First-principles data

We ran HSE06 ΔSCF on r2SCAN geometries on H at an interstitial site complexed with a substitutional F impurity at the O site in corundum (alumina) (charge -2, atom: Al with 1 H at 1.54 Å, 1 F at 1.83 Å and 3 O at 1.86 to 2.31 Å, 1.3 Å from the defect) (remark: such values missed their lab check, which had only other elements) and found that its Al 2p binding energy shift with respect to the pristine bulk is -2.06 eV.